crystal  system  theory  remark  result
the reaction BH2OC(CH3)(CHC(CH3)(O))* → BHOC(CH3)(CHC(CH3)(O))* + H* on Mo(110)  -  harmonic transition-state theory on RPBE//rev-vdW-DF2  -  log₁₀ of the forward rate constant kf (s⁻¹) at 200 °C 13.0; log₁₀ of the forward rate constant kf (s⁻¹) at 300 °C 13.1; log₁₀ of the forward rate constant kf (s⁻¹) at 400 °C 13.1; log10(k_rev/s⁻¹) at 300 °C, per site at unit coverages 9.0; reactive sticking coefficient at 300 °C (log10) 0.0
Ru(C2H5)(ads) → Ru(CH3CH)(ads) + H(ads) on the Ru(10-11) surface  -  harmonic transition-state theory on RPBE//rev-vdW-DF2  -  log₁₀ of the forward rate constant kf (s⁻¹) at 200 °C 3.1; log₁₀ of the forward rate constant kf (s⁻¹) at 300 °C 4.7; log₁₀ of the forward rate constant kf (s⁻¹) at 400 °C 5.7; log10(k_rev/s⁻¹) at 300 °C, per site at unit coverages 6.4
the reaction Ir(CH2CHCH2)3* → Ir(CH2CHCH2)2(CH2CCH2)* + H* on Ir(111)  -  harmonic transition-state theory on rev-vdW-DF2  this method missed its lab check on barriers  log₁₀ of the forward rate constant kf (s⁻¹) at 200 °C 10.4; log₁₀ of the forward rate constant kf (s⁻¹) at 300 °C 10.9; log₁₀ of the forward rate constant kf (s⁻¹) at 400 °C 11.3; log10(k_rev/s⁻¹) at 300 °C, per site at unit coverages -14.5; reactive sticking coefficient at 300 °C (log10) 0.0
reaction Rh(MeCp)(chd)* → Rh(cyclo[C(CH2)CHCHCHCH])(chd)* + H* on Rh(111)  chd: 1,3-cyclohexadiene  harmonic transition-state theory on RPBE//rev-vdW-DF2  the reactant is unbound in this method, so this means little  log₁₀ of the forward rate constant kf (s⁻¹) at 200 °C 8.4; log₁₀ of the forward rate constant kf (s⁻¹) at 300 °C 9.1; log₁₀ of the forward rate constant kf (s⁻¹) at 400 °C 9.7